DFT results

Compound, System, Theory, Remark, Change in adsorption energy relative to the clean surface (positive = weaker binding) [eV]
Si₃H₈ on Si-terminated NbSi₂(101̄2) with a preadsorbed N(CH₃)₂ density of 3.9 × 10¹⁴ cm⁻², lateral cell area: 1.53 nm², RPBE//rev-vdW-DF2, the same calculation in rev-vdW-DF2 missed its lab check on clean surfaces; an adsorbed state may be short-lived; it may split as it lands; it binds differently on the clean surface, 0.56
H₂ on Cp-precovered Ir(111) (2.5 Cp/nm²), lateral cell area: 1.61 nm², optB88-vdW//rev-vdW-DF2, the same calculation in rev-vdW-DF2 missed its lab check on clean surfaces; the clean surface's cell may differ in width, -0.08
H₂O(ads) on Ru(101̄5) at a preadsorbed dmpd coverage of 1.2 nm⁻², "1.69 nm² cell, dmpd: 2,4-dimethylpentadienyl", r²SCAN+rVV10//rev-vdW-DF2, the same calculation in rev-vdW-DF2 missed its lab check on clean surfaces; the clean surface's cell may differ in width, 0.03
SiH3Cl adsorbed on Co/Si-terminated CoSi(100) precovered with 13.7 Si per nm², 1.17 nm² cell, rev-vdW-DF2, this method missed its lab check on clean surfaces; it may split as it lands; it binds differently on the clean surface, 1.21
"MoOF₄* on NH-precovered Mo(110), 10.7 NH nm⁻²", lateral cell area: 1.12 nm², r²SCAN+rVV10//rev-vdW-DF2, the same calculation in rev-vdW-DF2 missed its lab check on clean surfaces; it may split as it lands, 1.22
"adsorbed Ni(CH₂CHCH₂)₂ on NiAl(110) (mixed Al/Ni termination, CH₃ precoverage 6.4 nm⁻²)", lateral cell area: 0.94 nm², optB88-vdW//rev-vdW-DF2, the same calculation in rev-vdW-DF2 missed its lab check on clean surfaces; it binds differently on the clean surface, 0.20
SiHCl3 adsorbed on Ru/Si-terminated CsCl-type RuSi(110) precovered with 14.4 Si per nm², 0.97 nm² cell, rev-vdW-DF2, this method missed its lab check on clean surfaces; an adsorbed state may be short-lived; it may split as it lands; it binds differently on the clean surface, -0.02
RuCp2 adsorbed on Al-terminated RuAl(100) precovered with 16.1 H per nm², lateral cell area: 1.61 nm², RPBE//rev-vdW-DF2, the same calculation in rev-vdW-DF2 missed its lab check on clean surfaces; it binds differently on the clean surface, -0.73
"adsorbed Al(CH₃)₂ on CoAl(110) (mixed Al/Co termination, CH₂CHCH₂ precoverage 3.3 nm⁻²)", lateral cell area: 0.91 nm², r²SCAN+rVV10//rev-vdW-DF2, the same calculation in rev-vdW-DF2 missed its lab check on clean surfaces; an adsorbed state may be short-lived; the slab's lower magnetic state isn't used, -0.05
RhCl(PF₃)₂ adsorbed on Rh(111) with an O precoverage of 10.2 nm⁻², lateral cell area: 1.57 nm², RPBE//rev-vdW-DF2, the same calculation in rev-vdW-DF2 missed its lab check on clean surfaces; it may split as it lands, 1.36
SiH₃CH₃ adsorbed on a silicon-terminated Mo₃Si(110) slab precovered with 8.9 chlorine atoms per nm², lateral cell area: 1.35 nm², RPBE//rev-vdW-DF2, the same calculation in rev-vdW-DF2 missed its lab check on clean surfaces; it binds differently on the clean surface, 0.81
SiH₄ on iPr-amd-precovered Ni/Si-terminated NiSi(111) (1.3 iPr-amd/nm²), "1.54 nm² cell, iPr-amd: N,N'-diisopropylacetamidinate", rev-vdW-DF2, this method missed its lab check on clean surfaces; an adsorbed state may be short-lived; the clean surface's cell may differ in width, -0.06
TiCpCl3 adsorbed on Al-terminated γ-TiAl(110) precovered with 6.6 H per nm², lateral cell area: 1.37 nm², RPBE//rev-vdW-DF2, the same calculation in rev-vdW-DF2 missed its lab check on clean surfaces; the layer rearranges into a lower form than its reference; may include the slab's own magnetism; it binds differently on the clean surface, -0.44
"SiH₂Cl₂ on silicon-terminated CoSi₂(111) with a pre-existing N,N′-diisopropylacetamidinate (iPr-amd) coverage of 1.3 per nm²", "1.49 nm² cell, iPr-amd: N,N'-diisopropylacetamidinate", optB88-vdW//rev-vdW-DF2, the same calculation in rev-vdW-DF2 missed its lab check on clean surfaces; the clean surface's cell may differ in width, -0.06
HCl adsorbed on Si-terminated PtSi(011) (axes b < a < c) precovered with 7.6 Pt per nm², lateral cell area: 1.58 nm², r²SCAN+rVV10//rev-vdW-DF2, the same calculation in rev-vdW-DF2 missed its lab check on clean surfaces; an adsorbed state may be short-lived; the layer has a lower arrangement that the search missed; it binds differently on the clean surface, -0.16
WF₆ on the Si-terminated tetragonal WSi₂(112) surface at an initial F coverage of 14.5 atoms/nm², lateral cell area: 1.24 nm², optB88-vdW//rev-vdW-DF2, the same calculation in rev-vdW-DF2 missed its lab check on clean surfaces; the surface itself rearranges; the layer rearranges into a lower form than its reference; may include a further rebuilding of the surface; it binds differently on the clean surface, 0.58
Ti(CH3CH(CH3)O)4 adsorbed on Si-terminated C54-TiSi2(111) precovered with 7.7 CH3 per nm², lateral cell area: 1.82 nm², rev-vdW-DF2, this method missed its lab check on clean surfaces; the surface itself rearranges; an adsorbed state may be short-lived; the clean surface was searched harder than the layer; it binds differently on the clean surface, 1.11
AlI3 adsorbed on Al/Ir-terminated IrAl(110) precovered with 2.9 PF3 per nm², 1.02 nm² cell, r²SCAN+rVV10//rev-vdW-DF2, the same calculation in rev-vdW-DF2 missed its lab check on clean surfaces; an adsorbed state may be short-lived; it may split as it lands, 0.40